bare (0001) face of ruthenium, reaction Ru(acac)3 → C15H20O6Ru* + H* (by C-H scission; Ru(acac)3 = tris(acetylacetonato)ruthenium) at a full inhibitor layer of (dimethylamino)trimethylsilane (bound by SiMe3(NMe2) → SiC5H14N* + ½ H2; 1.9 per nm²), A = 1.57 nm², P = 10 Pa | transition-state theory on rev-vdW-DF2//r2SCAN+rVV10 (remark: not checked against measurements; an unconfirmed saddle; the inhibitors move aside, over an unknown barrier; with estimated vibrations) | Arrhenius activation energy for reaction from the adsorbed state (250 °C) 0.82 eV | log10 of the rate constant from the adsorbed state in s⁻¹ at 250 °C 1.2 | log10 of the reverse rate constant in s⁻¹ at 250 °C 5.4 | log10 of the reactive sticking coefficient at 250 °C -11.4
bare (111) face of copper, reaction HfCp2Me2 → HfC11H13* + CH3* (HfCp2Me2 = bis(cyclopentadienyl)dimethylhafnium) at a full inhibitor layer of 3-hexyne (bound by hexyne → C6H9* + ½ H2; 2.7 per nm²), A = 1.48 nm², P = 10 Pa | transition-state theory on r2SCAN+rVV10 (remark: not checked against measurements; a higher saddle may lie on the way; a surface atom is drawn up, over an unknown barrier; an unconfirmed saddle; the product can fall back, so it assumes a further step that takes 1 s; with estimated vibrations) | base-10 logarithm of the per-site net rate in s⁻¹ at 150 °C, assuming no competing reactions -47.2 | base-10 logarithm of the per-site net rate in s⁻¹ at 250 °C, assuming no competing reactions -40.9 | base-10 logarithm of the per-site net rate in s⁻¹ at 350 °C, assuming no competing reactions -36.6
bare TiN(100), reaction CCTBA → Co2(CO)5(C6H10)* + CO* (CCTBA = dicobalt hexacarbonyl tert-butylacetylene) at a full inhibitor layer of butanethiol (bound by BuSH → C4H9S* + ½ H2; 5.6 per nm²), 1.78 nm² cell | rev-vdW-DF2//r2SCAN+rVV10 (remark: not checked against measurements; from a constrained structure, not a true saddle; the reference layer relaxed to a lower form) | transition-state energy referenced to the reactants at infinite separation 6.45 eV | inhibitor-induced shift in transition-state energy (inhibited minus uninhibited surface, each at its best site) 7.85 eV
amorphous HfO₂ with 6.7×10¹⁴ OH/cm², reaction O-H* + ZnEt2 → O-ZnEt* + C2H6 (ZnEt2 = diethylzinc) at a full inhibitor layer of (dimethylamino)trimethylsilane (bound by SiMe3(NMe2) + H* → SiC3H9* + C2H7N; 2.5 per nm²), A = 1.19 nm², P = 10 Pa | transition-state theory on rev-vdW-DF2//r2SCAN+rVV10 (remark: not checked against measurements; one patch of a glass that a learned potential made; with estimated vibrations) | base-10 logarithm of the per-site net rate in s⁻¹ at 150 °C, assuming no competing reactions -4.6 | base-10 logarithm of the per-site net rate in s⁻¹ at 250 °C, assuming no competing reactions -4.1 | base-10 logarithm of the per-site net rate in s⁻¹ at 350 °C, assuming no competing reactions -3.7
amorphous SiO₂ with 4.1×10¹⁴ OH/cm², reaction [C7H5O2]* + Ru(EtCp)2 → EtCp* + [C7H5O2]Ru(EtCp) (Ru(EtCp)2 = bis(ethylcyclopentadienyl)ruthenium) at a full inhibitor layer of benzoic acid (bound by PhCOOH + OH* → C7H5O2* + H2O; 3.4 per nm²), 1.45 nm² supercell | optB88-vdW//r2SCAN+rVV10 (remark: not checked against measurements; from a constrained structure, not a true saddle; one patch of a glass that a learned potential made; the slab has a lower form) | transition-state energy referenced to the reactants at infinite separation 4.32 eV | reaction barrier from the adsorbed state 5.42 eV
bare (110) face of tungsten, bis(ethylbenzene)molybdenum adsorbed on a full inhibitor layer of aniline (bound by aniline → C6H6N* + ½ H2; 2.7 per nm²), less one molecule per cell,, 1.48 nm² supercell | r2SCAN+rVV10 (remark: crowded by its periodic images) | shortest distance from the molecule's H to the surface's W 2.92 angstrom | Δz of the precursor's Mo from the undisturbed layer's top heavy atom, positive above it 3.2 angstrom | net charge of the adsorbed molecule by Bader charge analysis 0.02 e
bare (110) face of molybdenum, reaction C2F3O* + H2 → C2HF3O + H* at a full inhibitor layer of CF3COOH (bound by CF3COOH → C2OF3* + O* + ½ H2; 3.9 per nm²), 1.54 nm² supercell | optB88-vdW//r2SCAN+rVV10 (remark: r2SCAN+rVV10 missed its lab check on layers' densities and losses; a lower path may exist) | transition-state energy referenced to the reactants at infinite separation 0.32 eV | largest barrier from any local minimum along the path 0.10 eV
amorphous Al₂O₃ with 7.2×10¹⁴ OH/cm², reaction O-H* + MoCl5 → O-MoCl4* + HCl at a full inhibitor layer of benzoic acid (bound by PhCOOH + OH* → C7H5O2* + H2O; 4.5 per nm²), less one molecule per cell,, A = 1.11 nm², P = 10 Pa | transition-state theory on r2SCAN+rVV10 (remark: not checked against measurements; an unconfirmed saddle; one patch of a glass that a learned potential made; other bonds change too; the slab has a lower form; with estimated vibrations) | Arrhenius activation energy for reaction from the adsorbed state (400 °C) 0.63 eV | log10 of the prefactor of the reaction from the adsorbed state in s⁻¹ at 400 °C 11.3 | log10 of the rate constant from the adsorbed state in s⁻¹ at 400 °C 6.6 | log10 of the reverse rate constant in s⁻¹ at 400 °C 6.7 | log10 of the reactive sticking coefficient at 400 °C -5.3